Computed values

When TaNbW2 (Fm-3m, No. 225) is calculated with PET-OMAD-S (machine-learned potential), the Voigt–Reuss–Hill shear modulus is 59.96 GPa, the polycrystalline Young's modulus (Hill) is 165.2 GPa, the elastic stiffness c11 is 305.8 GPa, the elastic stiffness c12 is 183.8 GPa, the elastic stiffness c44 is 59.30 GPa and the Voigt-Reuss-Hill Poisson ratio ν_VRH is 0.377.
We ran MACE-MPA-0+D3(BJ) (machine-learned potential) on Ca5S4Se (C2/m, No. 12) and found that its Voigt–Reuss–Hill shear modulus is 40.13 GPa, its polycrystalline Young's modulus (Hill) is 98.01 GPa, its Voigt-Reuss-Hill Poisson ratio ν_VRH is 0.221, its longitudinal wave speed c_L in a polycrystal is 6.181 km/s, its transverse sound velocity v_t of the polycrystalline aggregate is 3.698 km/s and its elastic-constant Debye temperature T_D is 428.0 K.
When Sc10SbAs7Se2 (Pm, No. 6) is calculated with PET-OMAD-S (machine-learned potential), the Voigt–Reuss–Hill shear modulus is 52.13 GPa, the polycrystalline Young's modulus (Hill) is 129.7 GPa, the largest normal-mode wavenumber at the simulation cell's Brillouin-zone center is 306.3 cm⁻¹, the E_mix (ref. Sc5Sb4Se and Sc5As4Se, both I4/m) is 12.13 meV/atom, the Voigt-Reuss-Hill Poisson ratio ν_VRH is 0.244 and the longitudinal wave speed c_L in a polycrystal is 5.475 km/s.
When Ti3VS8 (Immm, No. 71) is calculated with MACE-MPA-0 (machine-learned potential) (remark: doubtful: the cell is unstable against strain in DFT), the Voigt–Reuss–Hill shear modulus is 23.35 GPa, the polycrystalline Young's modulus (Hill) is 63.53 GPa, the Voigt-Reuss-Hill Poisson ratio ν_VRH is 0.360, the longitudinal wave speed c_L in a polycrystal is 5.715 km/s, the transverse sound velocity v_t of the polycrystalline aggregate is 2.669 km/s and the elastic-constant Debye temperature T_D is 335.0 K.
We ran PET-OMAD-S (machine-learned potential) on Mg2Ge2SbAs2P (C2) and found that its Voigt–Reuss–Hill shear modulus is 21.94 GPa, its polycrystalline Young's modulus (Hill) is 57.88 GPa, its largest normal-mode wavenumber at the simulation cell's Brillouin-zone center is 353.4 cm⁻¹, its E_mix (ref. MgGeSbAs and MgGeAsP, both I212121) is -0.682 meV/atom, its Voigt-Reuss-Hill Poisson ratio ν_VRH is 0.319 and its longitudinal wave speed c_L in a polycrystal is 4.504 km/s.
We ran Stillinger-Weber (force field) on HgZn4STe4 (Imm2, No. 44) and found that its Voigt–Reuss–Hill shear modulus is 21.18 GPa, its polycrystalline Young's modulus (Hill) is 56.60 GPa, its Voigt-Reuss-Hill Poisson ratio ν_VRH is 0.336, its longitudinal wave speed c_L in a polycrystal is 3.765 km/s, its transverse sound velocity v_t of the polycrystalline aggregate is 1.870 km/s and its elastic-constant Debye temperature T_D is 206.9 K.
When Cd2STe (I-42d, No. 122) is calculated with PET-OMat-S+D3(BJ) (machine-learned potential), the Voigt–Reuss–Hill shear modulus is 12.98 GPa, the polycrystalline Young's modulus (Hill) is 35.65 GPa, the elastic stiffness c11 is 57.05 GPa, the elastic stiffness c12 is 41.91 GPa, the elastic stiffness c13 is 42.24 GPa and the elastic stiffness c33 is 55.42 GPa.
When Zr4Rh4Sb3As (P-43m) is calculated with DFT-HSE06, the Voigt–Reuss–Hill shear modulus is 72.47 GPa, the polycrystalline Young's modulus (Hill) is 188.4 GPa, the E_mix (ref. ZrRhSb and ZrRhAs, both F-43m) is 16.93 meV/atom, the Voigt-Reuss-Hill Poisson ratio ν_VRH is 0.300, the longitudinal wave speed c_L in a polycrystal is 5.487 km/s and the transverse sound velocity v_t of the polycrystalline aggregate is 2.932 km/s.